Simulation summary

formula; symmetry; system; method; ionization potential (IP) [eV]
TaSi3C4; P3m1; (11-20) surface plane, 6.3 Å film; RPBE; 4.42